DFT results

Calculations on rhombohedral Al₂PbZrO₆ (space group R3) (R3-ordered, unlike-pair fraction 50%) with SevenNet-l3i5 (machine-learned potential) yield a formation energy of -2.5 eV atom⁻¹.
Calculations on tetragonal MnAu₃ (space group I4/mmm) with r2SCAN (remark: not the ground state) yield a formation energy of -0.2 eV atom⁻¹.
Calculations on rhombohedral CS₁₄ (space group R-3m) ((0001) biaxial strain, ε∥ = +3%, ε⊥ = 0) with PET-OMAD-S+D3(BJ) (machine-learned potential) yield an E_strain of 3.630 meV per atom and a half-trace of the in-plane stress tensor (compression negative) of 0.763 GPa.
With EAM (force field), we obtain for tetragonal Co₂PdNi₄ (space group I4mm) a second-order elastic constant C44 of 100.8 GPa, a Voigt-Reuss-Hill Poisson ratio ν_VRH of 0.325, a speed of sound (longitudinal, polycrystalline) of 5.251 km s⁻¹, a transverse elastic wave velocity in the polycrystal of 2.672 km s⁻¹ and a Debye temperature ΘD from the average sound velocity of 393.7 K.